DFT-HSE06 run on Y4AsSb2Se (P2/m) finished: density of states within about 0.2 eV of the Fermi level = 0.221 states/eV per atom, shear modulus (Hill average) = 46.90 GPa, Young's modulus (Hill average) = 115.7 GPa, Poisson's ratio (Hill average) = 0.233, longitudinal speed of sound in a polycrystal = 4.807 km/s, transverse speed of sound in a polycrystal = 2.836 km/s
DFT-r2SCAN run on Nb6WTa5 (Immm) finished: elastic Debye temperature = 263.9 K
DFT-r2SCAN run on Mn3Mo5 (P4/mmm) (remark: doubtful) finished: density = 8.999 g/cm³, mean distance to the nearest neighbour = 2.652 Å, lattice constant a = 3.127 Å, lattice constant c = 12.16 Å, mean distance from the Mo site to its first shell of neighbours = 2.838 Å
BLYP run on Al6Ga2Mn (P-62m) (remark: doubtful: it includes the strain energy of another functional's geometry) finished: formation energy = 0.0 eV per atom
DFT-PBEsol run on Li3TaNb2Co3Al3 (Cc) finished: formation energy = -0.2 eV per atom
rVV10 run on C10H10O4Se2 (P-1), on the lattice of C10H10O4S2 (remark: doubtful: the cell isn't fully relaxed) finished: hole mass (harmonic mean over directions) = 1.184 m_e
DFT-PBEsol run on Al4Nb2Zr (I4/mmm) finished: reflectance at 589 nm = 50.88 %, refractive index at 589 nm = 3.542, extinction coefficient at 589 nm = 2.866, refractive index at 193 nm = 1.709, extinction coefficient at 193 nm = 2.769
SG4 run on CaH4O2Br2 (C2/m) finished: mean electron effective mass = 0.44 electron masses
DFT-HSE06 run on tetragonal tungsten bronze Nb5Li2K3O15 (P4/mbm), -1.5% biaxial strain in the (110) plane finished: mean electron effective mass = 0.51 electron masses
optB86b-vdW run on ScNiGa5 (P4/mmm) finished: formation energy = -0.5 eV per atom
MACE-MPA-0 (machine-learned potential) run on Sc8TeO3 (I4mm) finished: elastic constant C11 = 121.9 GPa, elastic constant C12 = 63.96 GPa, elastic constant C13 = 47.66 GPa, elastic constant C33 = 113.0 GPa, elastic constant C44 = -36.37 GPa
HSE12 run on Pb3PdSr (I4mm) (remark: doubtful) finished: density of states within about 0.2 eV of the Fermi level = 0.275 states/eV per atom